HSE06 run on diamond cubic Si [Fd-3m], Mn on Si's site, in its lowest form at each charge finished: charge-state +1 relaxation volume, Fermi level pinned to the valence band edge = 6.3 Å^3, relaxation volume (charge state +1, electron reservoir at the CBM) = 3.4 Å^3, dE_f/dε_∥ ((001) biaxial strain, tension positive, charge state +1, E_F = E_VBM) = -48 meV/%, formation energy change per unit tensile strain under [110] uniaxial stress, q = +1, E_F at the valence band maximum = -23 meV/%
r²SCAN run on orthorhombic nickel monosilicide [Pnma], vacancy–Ge complex (V(Si)–Ge(Si)), in the lowest form on its migration path (remark: a rival form or path lies close; not checked against measurements) finished: trace of the relaxation volume tensor = -1.5 Å^3
r²SCAN run on rhodium metal, substitutional Ni (remark: the same calculation in PBEsol missed its lab check) finished: trace of the relaxation volume tensor = -2.3 Å^3, formation energy sensitivity to equibiaxial tensile strain in the (111) plane, ∂E_form/∂ε = 59 meV/%, slope of defect formation energy vs. axial tensile strain, uniaxial stress in the [100] direction = 16 meV/%
r²SCAN run on β-Si3N4 [P63/m], Sn on Si's site, in its lowest form at each charge (remark: not checked against measurements) finished: charge-state -2 relaxation volume, Fermi level pinned to the valence band edge = 10.4 Å^3, relaxation volume (charge state -2, electron reservoir at the CBM) = 5.8 Å^3, dE_f/dε_∥ ((001) biaxial strain, tension positive, charge state -2, E_F = E_VBM) = -355 meV/%, strain sensitivity of the defect formation energy under [100] uniaxial tensile stress, signed minimum over orientations (q = -2, Fermi level at VBM) = -245 meV/%, max. dE_f/dε over orientations (uniaxial stress ∥ [100], tensile ε > 0, q = -2, E_F = E_VBM) = 26 meV/%
r²SCAN run on aluminum nitride, vacancy–B complex (V(Al)–B(Al)), in its lowest form at each charge (remark: not checked against measurements) finished: charge-state -1 relaxation volume, Fermi level pinned to the valence band edge = -6.5 Å^3, relaxation volume (charge state -1, electron reservoir at the CBM) = -13.3 Å^3, dE_f/dε_∥ ((001) biaxial strain, tension positive, charge state -1, E_F = E_VBM) = -31 meV/%, strain sensitivity of the defect formation energy under [100] uniaxial tensile stress, signed minimum over orientations (q = -1, Fermi level at VBM) = -39 meV/%, max. dE_f/dε over orientations (uniaxial stress ∥ [100], tensile ε > 0, q = -1, E_F = E_VBM) = 14 meV/%
r²SCAN run on θ-aluminum oxide [C2/m], vacancy–N complex (V(O)–N(O)), in its lowest form at each charge (remark: not checked against measurements) finished: charge-state -1 relaxation volume, Fermi level pinned to the valence band edge = 1.6 Å^3, relaxation volume (charge state -1, electron reservoir at the CBM) = -5.6 Å^3, dE_f/dε_∥ ((001) biaxial strain, tension positive, charge state -1, E_F = E_VBM) = -18 meV/%, formation energy change per unit tensile strain under [100] uniaxial stress, q = -1, E_F at the valence band maximum = -47 meV/%
GGA-PBEsol run on fluorite-type cobalt disilicide, Fe substituting for Co (remark: not checked against measurements) finished: trace of the relaxation volume tensor = 0.6 Å^3, formation energy sensitivity to equibiaxial tensile strain in the (001) plane, ∂E_form/∂ε = -6 meV/%, slope of defect formation energy vs. axial tensile strain, uniaxial stress in the [100] direction = -2 meV/%
RPBE run on ruthenium metal, lattice vacancy next to substitutional vanadium, in the lowest form on its migration path (remark: a rival form or path lies close; the same calculation in PBEsol missed its lab check) finished: trace of the relaxation volume tensor = -4.3 Å^3
r²SCAN run on cubic Y2O3 [Ia-3], F on O's site next to N on O's site, in its lowest form at each charge (remark: the pair may not be bound; not checked against measurements) finished: charge-state +3 relaxation volume, Fermi level pinned to the valence band edge = 7.8 Å^3, relaxation volume (charge state +3, electron reservoir at the CBM) = 20.8 Å^3
r²SCAN run on C54 titanium disilicide, In substituting for Ti (remark: not checked against measurements) finished: trace of the relaxation volume tensor = 10.6 Å^3, formation energy sensitivity to equibiaxial tensile strain in the (001) plane, ∂E_form/∂ε = -130 meV/%, slope of defect formation energy vs. axial tensile strain, uniaxial stress in the [100] direction = -24 meV/%
DD-r2SCAN run on monoclinic HfO2 [P21/c], Os on Hf's site, in its lowest form at each charge (remark: not checked against measurements) finished: defect relaxation volume for q = 0 = -0.7 Å^3
DD-r2SCAN run on wurtzite beryllia, Li substituting for Be, in its lowest form at each charge (remark: not checked against measurements) finished: charge-state +1 relaxation volume, Fermi level pinned to the valence band edge = 7.1 Å^3, relaxation volume (charge state +1, electron reservoir at the CBM) = 15.2 Å^3, dE_f/dε_∥ ((001) biaxial strain, tension positive, charge state +1, E_F = E_VBM) = -153 meV/%, strain sensitivity of the defect formation energy under [100] uniaxial tensile stress, signed minimum over orientations (q = +1, Fermi level at VBM) = -80 meV/%, max. dE_f/dε over orientations (uniaxial stress ∥ [100], tensile ε > 0, q = +1, E_F = E_VBM) = -46 meV/%